First-principles data

crystalline InP (F-43m) containing 6.25 Sb_P impurities per hundred P sites (1.2×10²¹ cm⁻³), regular array of uncharged dopant atoms, r2SCAN+rVV10-optimized cell of the undoped host, spin-orbit effects omitted by LAK on r2SCAN geometries (remark: not checked against measurements) → mean energy of the Sb p level in the valence band above the valence band edge -0.79 eV, bottom of the Sb p level in the valence band (above the valence band edge) -1.04 eV, top of the Sb p level in the valence band above the valence band edge -0.37 eV, filling of the Sb p level in the valence band 100 %, share on Sb of the Sb p level in the valence band 31 %